| formula | case | theory | remark | quadrupole coupling C_Q of ¹⁷O [MHz] |
|---|---|---|---|---|
| low-density a-InGaZnO4 (ρ = 4.75 g/cm³) | O atom (bonded to 1 In and 2 Ga; 2.99 Å from the defect) at an O vacancy holding one H (charge -1; as H on metal; the missing O was bonded to 1 In, 1 Ga and 1 Zn; nearest metals In at 2.0 Å, Zn at 2.0 Å, Ga at 2.0 Å, Ga at 3.0 Å and Zn at 3.7 Å) | LAK on r2SCAN geometries | such values missed their lab check; a learned potential made the glass; it may ionize in a larger cell; metals trap two of the electrons, and in HSE06 such forms are almost never as stable as charge +1 | 4.60 |
| amorphous In-Ga-Zn oxide (In:Ga:Zn = 2:1:1) | O atom (bonded to 2 In and 2 Zn; 2.56 Å from the defect) at interstitial H (charge -1; as H on metal; nearest metals In at 1.8 Å, Zn at 2.0 Å, In at 2.8 Å, In at 2.9 Å and Ga at 2.9 Å) | HSE06 on r2SCAN geometries | such values missed their lab check; a learned potential made the glass; usually not the lowest form at this charge | 3.61 |